- cubic tungsten triselenide in #221: DFT-r2SCAN formation energy 0.22 eV/atom
- rhombohedral Sc₂GaAlO₆ in #146, (0001)-plane biaxial strain: -3%: MACE-MPA-0 (machine-learned potential) energy relative to the unstrained cell 24.70 meV/atom, mean in-plane stress, positive in tension -12.76 GPa
- orthorhombic lithium orthosilicate in #63: DFT-PBEsol density 2.459 g/cm³, mean distance to the nearest neighbour 1.776 Å, lattice constant a 7.557 Å, lattice constant b 7.290 Å, lattice constant c 5.876 Å, mean distance from the Si site to its 4 nearest neighbours 1.654 Å [experiment: Li4SiO4 (P21/m): density 2.392 g/cm³ (298 K)]
- tetragonal Co₂CuAl₂ in #139: SevenNet-l3i5 (machine-learned potential) volume 12.4 Å³/atom
- cubic Mn₃ZnN in #221: DFT (LDA) (remark: not the ground state) magnetic moment 0.79 μB/atom
- L12 VPt₃: DFT-PBE density of states within about 0.2 eV of the Fermi level 1.137 states/eV per atom, spin polarisation near the Fermi level 74.08 %, largest spin moment on one atom 1.406 μB [experiment: VPt3 (phase not stated): ordered moment 1 μB (for V, 1.7 K, atomically ordered)]
- RbCu3HfSe4 in P-43m: DFT-r2SCAN calculated smallest direct gap 1.704 eV
- trigonal SrZn₂P₂ in #164, strained +4.5% in shear between [11-20] and [0001]: PET-MAD-S 1.6 (machine-learned potential) energy relative to the unstrained cell 5.239 meV/atom, shear stress 1.806 GPa
- trigonal zinc tin nitride in #156: DFT-PBE volume 14.1 Å³/atom
- fluorite-type CoSi2 in Fm-3m, -1.5% biaxial strain in the (111) plane, other dimensions held: DFT-PBEsol (remark: without LO-TO splitting) highest zone-center phonon 368 cm-1
- tetragonal BaCaSn₂O₆ in #123, (001)-plane biaxial strain: -2.4%: rigid-ion Morse (force field) volume 13.1 Å³/atom
- trigonal VSnS₂Se₂ in #156: PBE+D3(BJ) formation energy -0.53 eV/atom